formula, space group, system, functional, Λ_median of heat-carrying phonons [nm], thermal-conductivity-weighted median phonon group velocity [km/s], median relaxation time of heat-carrying phonons [ps]
TbTaO4, P2/c, at 300 K, r2SCAN, 32, 2.8, 11